Calculated properties

Formula; System; Theory; Remark; Stable charge with the Fermi level at the VBM of amorphous InGa3Zn2O8 [e]; Stable charge with the Fermi level at the CBM of amorphous InGa3Zn2O8 [e]
Al-site Ga near the a-Al2O3/a-InGa3Zn2O8 interface; 5.1 Å from interface 1 in a-Al2O3, coordinated by 6 O; r2SCAN; "one site in one model; shallow levels aren't counted"; 1; 0.00
O-site N near the a-HfO2/a-InGa3Zn2O8 interface; 2.3 Å deep in the a-InGa3Zn2O8 layer measured from interface 1, bonded to 2 Ga and 1 In; HSE06; "one site in one model; shallow levels aren't counted; includes a wider rearrangement of the stack; a more oxidized form may be more stable; its depth differs with its charge"; 5; -1